First-principles data

formula; case; functional; remark; result
bare TiN(100) slab; "reaction MoO2Cl2 → MoO2Cl* + Cl* at a full inhibitor layer of hexafluoroacetylacetone (enol) (bound by Hhfac → C5HO2F6* + ½ H2; 2.8 per nm²), 1.78 nm² cell, gas at 10 Pa"; transition-state theory on rev-vdW-DF2//r²SCAN+rVV10; "not checked against measurements; an unconfirmed saddle; with estimated vibrations"; log10 of the reverse rate constant in s⁻¹ at 400 °C 11.2
surface dissociation step C2H5* + * → CH3CH* + H* on Al/Ir-terminated IrAl(110); -; rev-vdW-DF2; this method missed its lab check; E_a from the adsorbed reactant 0.46 eV
H loss from cyclo[CH(CH3)CH2CH2CH2CH2CH2]* to the surface, giving cyclo[C(CH3)CH2CH2CH2CH2CH2]* + H*, on Mo(110); -; harmonic transition-state theory on RPBE//rev-vdW-DF2; the reactant is unbound in this method, so this means little; "log10 of the rate constant of the forward reaction in s⁻¹ at 200 °C 0.0; log10 of the rate constant of the forward reaction in s⁻¹ at 300 °C 2.2; log10 of the rate constant of the forward reaction in s⁻¹ at 400 °C 3.7"
ScCl3 + CH3CH(CH3)OH → Sc(CH3CH(CH3)O)Cl2 + HCl (protonolysis, gas phase); -; r²SCAN-D4//ωB97X-D3(BJ); the same calculation in ωB97M-V missed its lab check on transition metals' reaction enthalpies; Δ_rH(298 K) 9.0 kJ/mol